Simulation summary

crystal & space group & case & method & remark & result & experimental value \\
\hline
Ru3Ga & P63/mmc & - & DFT (r2SCAN) & - & ΔH_f 0.04 eV atom⁻¹ & - \\
Cd(OH)Cl & P-3m1 & (11-20) surface & r2SCAN+rVV10 & - & depth of the valence band maximum below the vacuum level in semilocal DFT 6.79 eV; electron affinity at the semilocal level 4.23 eV & - \\
orthorhombic CaHf₂N₄Sc & Imma & - & DFT (r2SCAN) & - & shear modulus μ 166 GPa; E 395 GPa & - \\
monoclinic Cu₂Ga₂MoO₁₆W₃ & Pc & - & hybrid DFT (HSE06) & - & ΔH_f -1.80 eV atom⁻¹ & - \\
monoclinic Ni₄O₁₆VW₃ & P2 & - & DFT (r2SCAN) & - & largest local moment 1.71 Bohr magnetons; saturation magnetization 0.00 T; modulus of the electron spin polarization P(E_F) 0.00 %; energy by which FM order is favored over the best competing order -4 meV per magnetic atom & - \\
orthorhombic HfPV & Pnma & - & DFT (r2SCAN) & - & ΔH_f -1.17 eV atom⁻¹ & - \\
tetragonal CuO₂Y & I4₁/amd & - & r2SCAN+U & - & total magnetic moment per atom 0.00 μ_B/atom & - \\
cubic Co₁₃Mn₈Sb₈(100) surface & F4̄3m & - & DFT (r2SCAN) & - & surface energy σ 1.57 J/m2 & - \\
trigonal Br₃LuSb & P3̄ & - & r2SCAN+rVV10 & - & computed band gap E_g 1.30 eV & - \\
cubic double perovskite Ba₂O₆ScTa(110) surface & - & - & DFT (r2SCAN) & - & surface energy σ 1.48 J/m2 & - \\
rhombohedral CsTe₄Y₃(011̄5) surface & R3̄m & - & DFT (PBEsol) & - & workfunction 2.76 eV & - \\
monoclinic Bi₄Rh₃ & C2/m & - & DFT (r2SCAN) & - & shear modulus μ 27 GPa; E 72 GPa & - \\
tetragonal CuHNi & P4/mmm & - & DFT (r2SCAN) & - & computed band gap E_g 0.00 eV & - \\
trigonal Mg₁₂C₁₅H₁₆Br₂₄ & P3 & - & DFT (r2SCAN) & - & V/N 18.6 Å³ per atom & - \\
monoclinic AgGaSTe & Cc & - & G0W0 from r2SCAN (with r2SCAN's spin-orbit coupling added) & - & computed G0W0+SOC direct band gap 1.65 eV; computed difference between the direct and fundamental band gaps (G0W0+SOC) 0.00 eV & - \\
rhombohedral Mo₁₆Se₃₁ & R3m & spin polarisation off & r2SCAN+rVV10 & - & volumetric mass density 6.74 g/cm^3; E_coh per atom 4.53 eV atom⁻¹ & - \\
cubic Br₃CdCs & Pm3̄m & - & DFT (r2SCAN) & - & volumetric mass density 4.74 g/cm^3; E_coh per atom 2.62 eV atom⁻¹ & Br3CdCs (hexagonal, P63/mmc): density 4.77 g/cm³ \\
rhombohedral BaP₂Th(101̄4) surface & R3̄m & - & DFT (r2SCAN) & - & surface energy σ 0.59 J/m2 & - \\
cubic BiCu₂₄Dy₄Na₃O₃₂ & Im3̄ & - & r2SCAN+U & 4f moments left out; the magnetic order is undecided & largest local moment 0.57 Bohr magnetons; saturation magnetization 0.01 T; modulus of the electron spin polarization P(E_F) 40 %; energy by which FM order is favored over the best competing order -52 meV per magnetic atom & - \\
orthorhombic CrGd₂Mo₂O₁₂ & Pba2 & - & DFT (r2SCAN) & - & bulk modulus 49 GPa & - \\
tetragonal As₂BaBe₂ & I4/mmm & - & hybrid DFT (HSE06) & - & computed minimum direct band gap 0.81 eV; computed fundamental gap including spin–orbit effects 0.56 eV & - \\
BaCuGe & P63/mmc & - & DFT (r2SCAN) & - & V/N 26.0 Å³ per atom & - \\
orthorhombic I₃InV & Cmcm & - & r2SCAN+U & - & m*_e along the lightest axis 3.39 m₀; heaviest principal electron mass 10.18 m₀; energy separation to the next conduction band at the CBM 0.00 eV; minimum energy separation to the next conduction band for states near the CBM 0.00 eV; splitting between the spin-up and spin-down conduction band minima 0.00 eV; smallest principal effective mass of holes 2.43 m₀ & - \\
monoclinic Hg₂In₄S₁₁SeSn₂ & C2/m & Agᵢ defect & r2SCAN+rVV10 & may include the filling of a band & E_bind (single Ag interstitial) 0.12 eV & - \\
rhombohedral LuO₆ScSr₃ & R3̄c & - & PBEsol, at the ground state's structure & - & estimated energy of the trivalent cerium 5d state below the bottom of the conduction band 0.88 eV & - \\
cubic N₄ScZr₃(100) surface & Pm3̄m & slab: large & RPBE & - & E_ad of H using RPBE -0.11 eV & - \\
monoclinic GdHg₇LiS₈Se₈Zn₇ & Cm & - & hybrid DFT (HSE06) & - & computed minimum direct band gap 1.34 eV & - \\
rhombohedral HfO₁₂V₄ & R3c & elements: metals & hybrid DFT (HSE06) & - & lowest antisite pair formation energy -0.27 eV & - \\
trigonal AsCsTe₂Y₂ & P3̄m1 & - & r2SCAN+rVV10 & - & bulk modulus 43 GPa & - \\
Cs7LiPt4Br8Cl16 & Cmm2 & - & DFT (r2SCAN) & - & total magnetic moment per atom 0.00 μ_B/atom & - \\
orthorhombic B₆LiSi(010) surface & Imma & - & DFT (r2SCAN) & - & surface energy σ 1.95 J/m2 & - \\
tetragonal Ba₂BiC(110) surface & I4̄2d & - & DFT (r2SCAN) & - & r2SCAN-calculated energy of nondissociative adsorption of NH₃ -0.88 eV & - \\